Calculated properties

SevenNet-l3i5+D3(BJ) (machine-learned potential) predicts that orthorhombic Ba₂Sr₃Au₂O₈ [Fmm2] has a heat of formation of -2.0 eV/atom.
r2SCAN predicts that Pd4Zn2GaSn [P4/mmm] has an electronic density of states near the Fermi level (within about 0.4 eV) of 0.361 states/eV per atom.
PBEsol gives an orthorhombic ScCuSnS₃(110) slab [Cmc2₁] (10.8 Å film) a γ_surf of 0.5 J m-2.
PET-MAD-S 1.6 (machine-learned potential) gives a neutral vacancy on the silver sublattice (site 1 of 4) in tetragonal Ag₃Cu [P4/mmm] (32-atom cell, Cu-rich) an E_f of 1.1 eV.
PBEsol gives an orthorhombic Ag₂Te₃(001) slab [Immm] (5.0 Å film) an electronic density of states near the Fermi level (within about 0.2 eV) of 0.779 states/eV per atom.
HSE06 predicts that a palladium-on-antimony substitution in permingeatite (Cu₃SbSe₄) (1 in 4) has a substitutional energy of 1.4 eV.
PBEsol predicts that triclinic Mg₄Cd₄S₂AsTe₅ [P1] (close pair) has a pair association energy (negative favors association) of -0.802 eV.
BEEF-vdW predicts that a two-dimensional crystal of monoclinic CaMnCl₄ [P2/m] (1 layer) has a CBM depth below vacuum of 4.6 eV.
PBEsol predicts that Sc2Au3In [P-3m1] has a mean atomic volume of 19 Å³/atom.
PBEsol predicts that a neutral antimony interstitial in hexagonal Al₃AsSb₂ [P6₃mc] (48-atom cell, from the pure elements) (remark: doubtful) has an E_f of 2.5 eV.
vdW-DF2 gives a neutral vacancy on the aluminum sublattice (next to 1 As and 3 Sb) in trigonal In₂Al₂AsSb₃ [P3m1] (32-atom cell, from the pure elements) (remark: doubtful: it includes the strain energy of another functional's geometry) an E_f of 2.0 eV.
PBEsol predicts that orthorhombic BaCuGa₂ [Cmcm] has an a of 4.102 Å, a cell parameter along the b axis of 12.12 Å, a unit-cell parameter c of 7.096 Å, a mass density of 6.408 g/cc, an average nearest-neighbor distance of 2.683 Å and an average distance from Ba to its 19 nearest neighbors of 3.673 Å.
r2SCAN+rVV10 gives tetragonal RbNiC₂N₂Br [I4/mmm] a max. atomic spin moment ms of 1.605 μ_B.
r2SCAN+SOC predicts that a monoclinic Pt₅Al(100) slab [C2/m] (5.7 Å film) has an electronic density of states near the Fermi level (within about 0.2 eV) of 0.733 states/eV per atom.
r2SCAN+D3(BJ) predicts that hexagonal Al₂O₃ [P6₃/mmc] has a heat of formation of -3.2 eV/atom. Experiment gives Al2O3 (phase not stated) a formation enthalpy of -1669.8 kJ/mol (298 K).
HSE06 predicts that an orthorhombic PtNiCu₃(110) slab [Imm2] (4.2 Å film) has a theoretical E_gap of 0.0 eV.
r2SCAN predicts that tetragonal Ti₂PtSi₂ [P4/mbm] has an electronic density of states near the Fermi level (within about 0.4 eV) of 0.562 states/eV per atom.
r2SCAN gives a neutral vacancy on the gallium sublattice (8-fold site) in tetragonal BaGa₃Al₄ [P4/mmm] (32-atom cell, from the pure elements) (remark: doubtful) an E_f of 0.7 eV.
r2SCAN+D3(BJ) gives a magnesium-on-arsenic substitution in monoclinic AsOF [P2₁/c] (1 in 8) a total spin magnetic moment of the cell of 1 μ_B and a max. atomic spin moment ms of 0.197 μ_B.
r2SCAN+rVV10 predicts that a lithium-on-tungsten substitution in 2H-WSe₂ [P6₃/mmc] (1 in 18) (remark: doubtful: it includes the strain energy of another functional's geometry) has a substitutional energy of 3.0 eV.
HSE12s predicts that Hf2Ti3Si4 [P21/c] has an electronic density of states near the Fermi level (within about 0.4 eV) of 0.458 states/eV per atom.
HSE06 gives TaNbVO6 [Cm] a max. atomic spin moment ms of 2.673 μ_B and a ΔE_mix vs. C2/m Ta₂VO₆ and C2/m Nb₂VO₆ of -0.097 meV per atom.
HSE06 predicts that the (010) surface of KNO2 [P21/c] (4.8 Å film) has a VBM depth below vacuum of 6.3 eV.
PBEsol gives the (110) surface of Mn2CoSb [F-43m] (6.3 Å film) (remark: doubtful) an average nearest-neighbor distance of 2.502 Å, a distance between the top and bottom atomic planes of the slab of 4.788 Å and a min. internuclear distance of 2.425 Å.
r2SCAN predicts that a zinc-on-iron substitution in tetragonal FeIn₂Se₄ [I4̄2m] (1 in 5) has an electronic density of states near the Fermi level (within about 0.4 eV) of 0.097 states/eV per atom, a near-EF spin polarization of -98.76 %, a total spin magnetic moment of the cell of 16 μ_B and a max. atomic spin moment ms of 3.432 μ_B.
LDA gives an orthorhombic InGa₂As₂Sb(100) slab [Imm2] (6.3 Å film) a theoretical lowest direct band-gap energy E_dir of 0.717 eV.
r2SCAN+SOC gives a tetragonal Ta₄Ru₅Zn(110) slab [P4/mmm] (6.7 Å film) (remark: doubtful) an electronic density of states near the Fermi level (within about 0.2 eV) of 0.708 states/eV per atom.
HSE06+D3(BJ) gives a two-dimensional crystal of monoclinic VPt₃S₂Se₆ [Pm] (2 layers) a VBM depth below vacuum of 5.6 eV.
r2SCAN gives the (010) surface of CoPt3Ni2 [C2/m] (8.0 Å film) a magnetic moment of 0.9 μB per atom.
PBEsol predicts that a palladium-on-silver substitution in orthorhombic La₃Rh₂Ag₂Ge₄ [Immm] (1 in 6) (remark: doubtful: it relaxed to a cell whose proportions differ from the given one's by over 8%) has a substitutional energy of -1.1 eV.
HSE06 predicts that a tetragonal Mg₄ZrAg₅(110) slab [P4/mmm] (4.5 Å film) has a work function φ of 3.6 eV.
PBEsol predicts that a monoclinic Al₂Si₂O₇(010) slab [P2₁/c] (9.3 Å film) has a VBM depth below vacuum of 7.8 eV.